{"formula": "LaIr4Ga6", "sg": "P-6m2", "xc": "DFT-r2SCAN", "remark": "metallic, and in good metals electrons carry most of the heat", "B/G ratio": 3.48, "longitudinal sound velocity vL [km/s]": 4.34, "transverse elastic wave velocity vt [km/s]": 1.98, "average sound velocity [km/s]": 2.23, "θD [K]": 259, "amorphous limit of the lattice thermal conductivity [W m-1 K-1]": 0.70}
{"formula": "ordered Ta1.5Nb1.5B2", "sg": "Amm2", "xc": "DFT-r2SCAN", "remark": "metallic, and in good metals electrons carry most of the heat", "B/G ratio": 1.38, "longitudinal sound velocity vL [km/s]": 6.69, "transverse elastic wave velocity vt [km/s]": 4.07, "average sound velocity [km/s]": 4.49, "θD [K]": 575, "amorphous limit of the lattice thermal conductivity [W m-1 K-1]": 1.5}